Formula  Space group  Case  Theory  Result
V-W-Mo compound V<sub>4</sub>W<sub>4</sub>Mo<sub>3</sub>  C2/m  (80-1) surface plane, terminated by V<sub>4</sub>W<sub>4</sub>Mo<sub>3</sub> over V<sub>4</sub>W<sub>4</sub>Mo<sub>3</sub>  r2SCAN  W surface-atom displacement along the outward normal, referenced to the slab center -0.06 Å; Mo surface-atom displacement along the outward normal, referenced to the slab center -0.03 Å; V surface-atom displacement along the outward normal, referenced to the slab center -0.11 Å
Ni<sub>2</sub>SnP (nickel tin phosphide)  Pnma  (201) surface plane, terminated by Sn over Ni  r2SCAN  Sn surface-atom displacement along the outward normal, referenced to the slab center -0.04 Å
Sr<sub>6</sub>Bi<sub>2</sub>PN(10-1) slab  P2<sub>1</sub>/c  terminated by Sr over Sr and Sr  r²SCAN+rVV10  Sr surface-atom displacement along the outward normal, referenced to the slab center -0.32 Å
yttrium oxyfluoride(101) slab  Pnma  terminated by F over F  r2SCAN  F surface-atom displacement along the outward normal, referenced to the slab center 0.02 Å
SrZn<sub>2</sub>As<sub>2</sub> (strontium zinc arsenide)  P-3m1  (0001) surface plane, terminated by Zn over As  r2SCAN  Zn surface-atom displacement along the outward normal, referenced to the slab center -0.25 Å
strontium azide(010) slab  Fddd  terminated by 2 N over SrN<sub>2</sub>  r2SCAN  N surface-atom displacement along the outward normal, referenced to the slab center -0.07 Å
monoclinic iron orthoniobate(011) slab  P2/c  terminated by O over Fe  r²SCAN+U  O surface-atom displacement along the outward normal, referenced to the slab center -0.05 Å
Ce-Mg-Ga compound CeMgGa  P-62m  (10-10) surface plane, terminated by Ce over Ga  r2SCAN  Ce surface-atom displacement along the outward normal, referenced to the slab center -0.13 Å
TbCrO4  I41/amd  (101) surface, ending in O over CrO and O  r2SCAN  O surface-atom displacement along the outward normal, referenced to the slab center -0.06 Å
thallium(I) arsenate(13-40) slab  P6<sub>3</sub>  terminated by a half layer of Tl<sub>2</sub>O<sub>2</sub> over 2 Tl, AsO<sub>3</sub>, a half layer of Tl<sub>2</sub>O<sub>2</sub> and 2 Tl  r2SCAN  O surface-atom displacement along the outward normal, referenced to the slab center -0.13 Å; Tl surface-atom displacement along the outward normal, referenced to the slab center -0.17 Å
orthorhombic barium vanadium sulfide(010) slab  Cmc2<sub>1</sub>  terminated by S over Ba  r2SCAN  S surface-atom displacement along the outward normal, referenced to the slab center 0.03 Å
K<sub>2</sub>NaNiF<sub>6</sub> (potassium sodium nickel fluoride)  I4/mmm  (101) surface plane, terminated by a half layer of Na over K  r²SCAN+U  Na surface-atom displacement along the outward normal, referenced to the slab center -0.10 Å